Calculated properties

O-covered Mo(110) (0.50 ML, threefold sites, 2×1), surface Mo atom (bonded to 2 O and 10 Mo, and to N of the adsorbate; 1.1 Å below the adsorbate-free surface's top heavy atom) beside intact adsorbed Zr(NMe2)4, at a coverage of 0.89/nm² / r²SCAN on r²SCAN+rVV10 geometries (remark: partly dissociated, with a bond stretched by over 18%) / initial-state Bader charge of Mo (no core hole) 0.63 e / Q_Bader of Mo (final state, incl. core-hole charge) 0.17 e